Calculated properties

| formula | space group | method | result |
|---|---|---|---|
| Al5 Ba1 La4 | P4/mmm | r2SCAN meta-GGA | ΔE_f -0.31 eV per atom |
| KCu2VS4 | Ama2 | r2SCAN meta-GGA | K 3p orbital occupancy per atom 6.0; band center ε_3p − E_VBM of occupied K states -13.96 eV; Cu 3d orbital occupancy per atom 9.6; band center ε_3d − E_VBM of occupied Cu states -2.46 eV; V 3d orbital occupancy per atom 3.9; band center ε_3d − E_VBM of occupied V states -2.98 eV |
| Al1 N2 Ti4 Zn1 | P6̄m2 | r2SCAN meta-GGA | N(E_F) 0.38 per eV per atom |
| B8 Ir6 Ta7 | P6/m | r2SCAN meta-GGA | plasma frequency 3.08 eV; square root of the mean-square Fermi velocity 3.45 ×10⁵ m/s; electrical resistivity times electron MFP 20.4 ×10⁻¹⁶ Ω m²; minimum plasma frequency 2.07 eV; ħω_p (max) 4.46 eV; resistivity × MFP along the best axis 10.5 ×10⁻¹⁶ Ω m² |
| YScGa6 | P4/mmm | r2SCAN meta-GGA | mean atoms-in-molecules (AIM) basin volume for Y 15.0 Å³; mean atoms-in-molecules (AIM) basin volume for Sc 11.4 Å³; mean atoms-in-molecules (AIM) basin volume for Ga 19.6 Å³ |
| Mg3 Rh2 Zn4 | C2/m | r2SCAN meta-GGA | minimum Mg–Rh interatomic distance 2.64 angstrom; shortest Zn–Zn distance 2.66 angstrom |
| Ca1 Ga1 Pd1 | Pbcm | r2SCAN meta-GGA | 450 nm reflectance 58 %; 550 nm reflectance 60 %; 633 nm reflectance 64 %; 650 nm reflectance 64 % |
| In1 Ir1 Zr6 | R3̄ | r2SCAN meta-GGA | In 5p orbital occupancy per atom 2.5; normalized first moment of the occupied In 5p projected density of states about E_F -2.27 eV |